OH-terminated α-cristobalite SiO₂(101) bearing 4.9 single Si–OH groups per square nanometer, C atom (in C6H17HfN2; bonded to 3 H and C; one of 2 alike) of the adsorbed product of the step O-Hf(NEtMe)3* + H2 → O-HfH(NEtMe)2* + HNEtMe (earlier: Hf(NEtMe)4 binds at O-H and loses NEtMe as HNEtMe), coverage = 0.61/nm2 by PBEsol ΔSCF on r2SCAN+rVV10 geometries (remark: not checked against measurements; the product may have lower forms) → BE(C 1s) − BE(C 1s of C bonded to 3 H and one C in Hf(NEtMe)4 gas) -0.37 eV
clean Si(100)-p(2×2) with buckled dimers, C atom (bonded to 2 H, N and C; one of 2 alike) of intact adsorbed SiH3(NEt2), coverage = 0.85/nm2 by HSE06 ΔSCF on r2SCAN+rVV10 geometries (remark: not checked against measurements; at best metastable, as a reacted form is lower) → core-level C 1s binding-energy shift (relative to C bonded to 2 H, N and C in gaseous SiH3(NEt2)) -0.41 eV
Mo(110)-(2×1)-O (θ = 1/2, 3-fold hollow sites), C atom (bonded to 2 O and C) of intact adsorbed acetic acid, coverage = 0.89/nm2 by r2SCAN ΔSCF on r2SCAN+rVV10 geometries (remark: not checked against measurements) → C 1s XPS chemical shift vs. C bonded to 2 O and C in AcOH vapor with the adsorbate-free substrate's work function added -2.50 eV, C 1s core-level shift in the initial-state approximation (referenced to C bonded to 2 O and C in gas-phase AcOH, with the pre-adsorption work function added) 2.25 eV, final-state part of ΔBE(C 1s) vs. C bonded to 2 O and C in AcOH(g) (work function Φ of the adsorbate-free surface added) -4.75 eV
clean Ru(0001), C atom (bonded to 3 H and C; one of 2 alike) of intact adsorbed tricarbonyl(2,3-dimethylbutadiene)ruthenium, coverage = 0.99/nm2 by RPBE ΔSCF on r2SCAN+rVV10 geometries (remark: not checked against measurements; at best metastable, as a reacted form is lower; the hole is probably overscreened in this small cell; a charge-transfer final state, so the main line may lie higher) → core-level C 1s binding-energy shift (relative to C bonded to 3 H and C in gaseous Ru(dmbd)(CO)3, after adding the adsorbate-free surface's work function) -0.93 eV
clean α-Al₂O₃(0001), C atom (in CH3Al; bonded to 3 H and Al) of reacted AlHMe2 (split into CH3Al (on O), H (on Al) and CH3 (on Al)), coverage = 0.73/nm2 by r2SCAN ΔSCF on r2SCAN+rVV10 geometries (remark: not checked against measurements; other products may be lower) → core-level C 1s binding-energy shift (relative to C bonded to 3 H and Al in gaseous AlHMe2) -1.57 eV, initial-state part of the C 1s shift (relative to C bonded to 3 H and Al in gaseous AlHMe2) -0.64 eV, final-state (screening) part of the C 1s shift (relative to C bonded to 3 H and Al in gaseous AlHMe2) -0.93 eV
bare monoclinic HfO2(-111), C atom (bonded to 3 H and C; 1.9 Å above the adsorbate-free surface's top heavy atom; one of 2 alike) of intact adsorbed AlEt3, coverage 0.76 per nm² by HSE06 ΔSCF on r2SCAN+rVV10 geometries (remark: not checked against measurements) → C 1s binding energy shift relative to C bonded to 3 H and C in gas-phase AlEt3 -0.64 eV
clean Ir(111), C atom (in C9H15Pt; bonded to 3 H and Pt; C-Pt 2.04 Å; one of 2 alike) of the adsorbed product of the step Pt(MeCp)Me3 → C9H15Pt* + H* (Pt(MeCp)Me3 dissociates at a C-H bond of the ring's methyl), coverage = 0.98/nm2 by PBEsol ΔSCF on r2SCAN+rVV10 geometries (remark: not checked against measurements; the product may have lower forms; a charge-transfer final state, so the main line may lie higher) → C 1s core-level shift (CLS) referenced to C bonded to 3 H and Pt in a free MeCpPtMe3 molecule, with the adsorbate-free substrate's work function added 0.43 eV
bare RuAl(110), C atom (bonded to 2 H, C and Ga) of intact adsorbed GaEt3, coverage 1.00 per nm² by PBEsol ΔSCF on r2SCAN+rVV10 geometries (remark: not checked against measurements; partly dissociated, with a bond stretched by over 18%; at best metastable, as a reacted form is lower) → core-level C 1s binding-energy shift (relative to C bonded to 2 H, C and Ga in gaseous GaEt3, after adding the adsorbate-free surface's work function) -0.99 eV
clean Si-Co-Si trilayer-terminated CoSi₂(111), C atom (bonded to H and 2 C, and to Si and Co of the surface) of intact adsorbed MgCp2, coverage = 0.91/nm2 by RPBE ΔSCF on r2SCAN+rVV10 geometries (remark: not checked against measurements; partly dissociated, with a bond stretched by over 18%) → core-level C 1s binding-energy shift (relative to C bonded to H, 2 C and Mg in gaseous MgCp2, after adding the adsorbate-free surface's work function) -0.27 eV